TASK on r2SCAN geometries predicts that Sn-doped GaAs (F-43m, 6.25% of As sites substituted, 1.4×10²¹ cm⁻³) (neutral dopants in a periodic supercell, undoped r2SCAN lattice parameters, without SOC) (remark: not checked against measurements; the mass is rough, as the band is strongly mixed) has a relative band velocity at E$_{F}$ (doped/undoped, with the dopant-array band-folding correction) of 1.02. DFT-r2SCAN predicts that In$_{2}$O$_{3}$:I (Ia-3, 4.17% of O sites, [I] = 1.9×10²¹ cm⁻³) (neutral dopants in a periodic supercell, undoped r2SCAN lattice parameters, without SOC) (remark: not checked against measurements) has a relative band velocity at E$_{F}$ (doped/undoped, with the dopant-array band-folding correction) of 0.97, a Bloch character of the unfolded band at the Fermi energy of 87 %, an I contribution to the band at the Fermi level of 3.2 % and a pre-doping band weight on the replaced atom at E$_{F}$ of 1.9 %. DFT-r2SCAN gives As-substituted InGaZnO$_{4}$ (R3m, 11.1% of the Ga sublattice, 1.4×10²¹ cm⁻³) (gallium and zinc occupying different crystal layers, neutral dopant superlattice, r2SCAN cell parameters of the undoped host, site symmetry m (C$_{s}$), SOC excluded) (remark: not checked against measurements; another form is close in energy, and other methods may prefer it) a CB group velocity divided by that of the pristine host, corrected for supercell folding and taken at the level one electron per impurity atom would reach of 0.91, a spectral weight of the unfolded conduction band at the hypothetical E$_{F}$ for n = N$_{dopant}$ of 81 %, a relative As weight in conduction-band states at the one-electron-per-dopant filling level of 3.0 % and a conduction-band character from the original atom on the dopant site before substitution, at the one-electron-per-dopant Fermi level of 1.8 %. TASK on r2SCAN geometries predicts that the P6₃mc phase of InN with 1.39% of its nitrogen atoms replaced by selenium (4.5×10²⁰ cm⁻³) (neutral dopants in a periodic supercell, undoped r2SCAN lattice parameters, without SOC) (remark: not checked against measurements) has a relative band velocity at E$_{F}$ (doped/undoped, with the dopant-array band-folding correction) of 1, a Bloch character of the unfolded band at the Fermi energy of 99 %, a Se contribution to the band at the Fermi level of 0.5 % and a pre-doping band weight on the replaced atom at E$_{F}$ of 0.9 %. TASK on r2SCAN geometries gives Nb-doped cubic SrTiO$_{3}$ (Pm-3m) with 6.25% of the Ti sites substituted (1.0×10²¹ cm⁻³) (neutral dopants in a periodic supercell, undoped r2SCAN lattice parameters, without SOC) (remark: not checked against measurements; forms that distort the whole host were lower) a relative band velocity at E$_{F}$ (doped/undoped, with the dopant-array band-folding correction) of 1.03, a Bloch character of the unfolded band at the Fermi energy of 96 %, a Nb contribution to the band at the Fermi level of 5.1 % and a pre-doping band weight on the replaced atom at E$_{F}$ of 6.1 %. TASK on r2SCAN geometries predicts that heavily beryllium-doped 3C-SiC (F-43m, doping concentration 1.5×10²¹ cm⁻³, 3.12% Si-site substitution) (non-SOC calculation, ordered array of charge-neutral dopants, undoped r2SCAN cell parameters, dopant point group 3m) (remark: not checked against measurements; another form is close in energy, and other methods may prefer it; its carriers are neither clearly free nor bound) has a ratio of doped to undoped valence-band velocity, folding-corrected, at the level for one hole per dopant of 0.95, an unfolded valence-band spectral weight retained at the filling level for one hole per dopant atom of 80 %, a fraction of valence-band states on Be at the Fermi energy set by one hole per dopant of 4.1 % and a percentage of valence-band character on the replaced atom in the pristine host at the Fermi energy set by one hole per dopant of 0.8 %. DFT-r2SCAN predicts that heavily doped InP (F-43m) with 3.12% substitution of In by Pb ([Pb] = 6.1×10²⁰ cm⁻³) (periodically repeated neutral impurity, at the pure host's r2SCAN+rVV10 lattice constants, SOC not included) (remark: not checked against measurements; its carriers are neither clearly free nor bound) has a CB group velocity divided by that of the pristine host, corrected for supercell folding and taken at the level one electron per impurity atom would reach of 0.96, a spectral weight of the unfolded conduction band at the hypothetical E$_{F}$ for n = N$_{dopant}$ of 85 %, a relative Pb weight in conduction-band states at the one-electron-per-dopant filling level of 1.0 % and a conduction-band character from the original atom on the dopant site before substitution, at the one-electron-per-dopant Fermi level of 1.9 %. TASK on r2SCAN geometries predicts that GaN (space group P63mc) doped with 1.2×10²¹ cm⁻³ Al (2.78% of the Ga sublattice) (neutral dopants in a periodic supercell, undoped r2SCAN lattice parameters, without SOC) (remark: not checked against measurements) has a CB group velocity divided by that of the pristine host, corrected for supercell folding and taken at the level one electron per impurity atom would reach of 1, a spectral weight of the unfolded conduction band at the hypothetical E$_{F}$ for n = N$_{dopant}$ of 99 %, a relative Al weight in conduction-band states at the one-electron-per-dopant filling level of 0.3 % and a conduction-band character from the original atom on the dopant site before substitution, at the one-electron-per-dopant Fermi level of 1.0 %. DFT-r2SCAN gives Be-doped Si$_{3}$Ge (P-4m2, 2.08% of Si sites substituted, 7.5×10²⁰ cm⁻³) (ordered-alloy crystal, periodically repeated neutral dopant, C2v site next to 2 Si and 2 Ge, fixed undoped r2SCAN cell, no spin–orbit coupling) (remark: not checked against measurements; another form is close in energy, and other methods may prefer it) a relative band velocity at E$_{F}$ (doped/undoped, with the dopant-array band-folding correction) of 0.96, a Bloch character of the unfolded band at the Fermi energy of 83 %, a Be contribution to the band at the Fermi level of 5.1 % and a pre-doping band weight on the replaced atom at E$_{F}$ of 1.4 %. LAK on r2SCAN geometries gives Be-doped cubic BN (F-43m) with 1.56% of the B sites substituted (1.3×10²¹ cm⁻³) (neutral dopants in a periodic supercell, undoped r2SCAN lattice parameters, without SOC) (remark: not checked against measurements) a relative band velocity at E$_{F}$ (doped/undoped, with the dopant-array band-folding correction) of 0.91, a Bloch character of the unfolded band at the Fermi energy of 88 %, a Be contribution to the band at the Fermi level of 2.1 % and a pre-doping band weight on the replaced atom at E$_{F}$ of 0.3 %. HSE06 on r2SCAN geometries gives heavily doped GaP (F-43m) with 3.12% substitution of Ga by Sn ([Sn] = 7.7×10²⁰ cm⁻³) (neutral dopants in a periodic supercell, undoped r2SCAN lattice parameters, without SOC) (remark: not checked against measurements) a relative band velocity at E$_{F}$ (doped/undoped, with the dopant-array band-folding correction) of 0.98, a Bloch character of the unfolded band at the Fermi energy of 91 %, a Sn contribution to the band at the Fermi level of 7.7 % and a pre-doping band weight on the replaced atom at E$_{F}$ of 1.9 %. HSE06 on r2SCAN geometries predicts that B-substituted InGaZnO$_{4}$ (R3m, 25% of the Zn sublattice, 3.1×10²¹ cm⁻³) (gallium and zinc occupying different crystal layers, neutral dopant superlattice, r2SCAN cell parameters of the undoped host, site symmetry m (C$_{s}$), SOC excluded) (remark: not checked against measurements; the host is distorted throughout the cell; another form is close in energy, and other methods may prefer it) has a relative band velocity at E$_{F}$ (doped/undoped, with the dopant-array band-folding correction) of 1, a Bloch character of the unfolded band at the Fermi energy of 86 %, a B contribution to the band at the Fermi level of 0.6 % and a pre-doping band weight on the replaced atom at E$_{F}$ of 2.0 %. HSE06 on r2SCAN geometries predicts that heavily doped InSb (F-43m) with 3.12% substitution of In by B ([B] = 4.5×10²⁰ cm⁻³) (periodically repeated neutral impurity, at the pure host's r2SCAN+rVV10 lattice constants, SOC not included) (remark: not checked against measurements) has a CB group velocity divided by that of the pristine host, corrected for supercell folding and taken at the level one electron per impurity atom would reach of 0.98, a spectral weight of the unfolded conduction band at the hypothetical E$_{F}$ for n = N$_{dopant}$ of 93 %, a relative B weight in conduction-band states at the one-electron-per-dopant filling level of 3.3 % and a conduction-band character from the original atom on the dopant site before substitution, at the one-electron-per-dopant Fermi level of 1.7 %. TASK on r2SCAN geometries predicts that heavily doped CdTe (F-43m) with 1.56% substitution of Cd by Na ([Na] = 2.3×10²⁰ cm⁻³) (periodically repeated neutral impurity, at the pure host's r2SCAN+rVV10 lattice constants, SOC not included) (remark: not checked against measurements) has a relative band velocity at E$_{F}$ (doped/undoped, with the dopant-array band-folding correction) of 0.94, a Bloch character of the unfolded band at the Fermi energy of 93 %, a Na contribution to the band at the Fermi level of 0.1 % and a pre-doping band weight on the replaced atom at E$_{F}$ of 0.3 %. TASK on r2SCAN geometries predicts that heavily doped ZnSe (F-43m) with 3.12% substitution of Zn by Al ([Al] = 6.9×10²⁰ cm⁻³) (neutral dopants in a periodic supercell, undoped r2SCAN lattice parameters, without SOC) (remark: not checked against measurements) has a relative band velocity at E$_{F}$ (doped/undoped, with the dopant-array band-folding correction) of 0.99, a Bloch character of the unfolded band at the Fermi energy of 98 %, an Al contribution to the band at the Fermi level of 1.9 % and a pre-doping band weight on the replaced atom at E$_{F}$ of 1.5 %. TASK on r2SCAN+rVV10 geometries gives 2H-WSe$_{2}$ (P63/mmc) substitutionally doped with antimony to 6.7×10²⁰ cm⁻³ (2.08% of the selenium sites) (bulk layered host at its undoped r2SCAN+rVV10 lattice constants, regularly spaced neutral dopants, without spin-orbit effects) (remark: not checked against measurements) a relative band velocity at E$_{F}$ (doped/undoped, with the dopant-array band-folding correction) of 0.90, a Bloch character of the unfolded band at the Fermi energy of 75 %, a Sb contribution to the band at the Fermi level of 6.5 % and a pre-doping band weight on the replaced atom at E$_{F}$ of 0.5 %.